According to a learned potential, harmonic, on a structure that the potential relaxed and DFT didn't, CaSi$_7$N$_{10}$ [Pc, monoclinic] (element: Ca) has a minimum optical mode frequency at Γ from a machine-learning force field (MLFF, imaginary modes negative) of 62 cm-1, an ω$_{max}$(Γ) (MLIP, no LO-TO splitting) of 1189 cm-1, a lowest vibrational wavenumber among modes that double the unit cell (machine-learned force field, negative when imaginary) of -15 cm-1 and an upper limit of the phonon spectrum predicted by an ML potential of 1237 cm-1.

At the Boltzmann equation in r2SCAN, with Hg's mass set to 112.4 level, Cu$_2$HgGeSe$_2$S$_2$ [C2, monoclinic] (temperature: 300, mass of: Hg, mass: 112.4) (remark: without scattering by electrons) shows a r2SCAN Boltzmann-transport lattice thermal conductivity κ$_{lat}$ at 300 K, averaged over x, y and z, with the mass of one element artificially changed of 1.88 W/m-K, a lattice thermal conductivity along the most conductive direction at 300 K (BTE, r2SCAN, atomic mass of one element changed) of 2.19 W/m-K, a minimum over directions of the lattice thermal conductivity κ$_l$ at 300 K from r2SCAN Boltzmann transport with mass substitution on one element of 1.66 W/m-K, a r2SCAN-BTE phonon thermal conductivity anisotropy factor (highest/lowest direction) at 300 K after changing the atomic mass of one element of 1.32, an isotopically pure average lattice thermal conductivity at 300 K (r2SCAN, BTE, one element's mass changed) of 1.89 W/m-K and a r2SCAN phonon thermal conductivity in the a direction at 300 K from Boltzmann transport theory with one element's mass artificially altered of 1.81 W/m-K.

At the r2SCAN, with independent particles level, Pr$_5$GeSi$_2$ [I4/mcm, tetragonal] shows a thin-film extinction coefficient (k) at λ = 365 nm of 2.25 and an optical constant n of the film at a wavelength of 365 nm of 2.61.

According to DD-RSH-CAM, thortveitite (Sc2Si2O7) [C2/m] has a calculated band gap E$_g$ of 8.7 eV.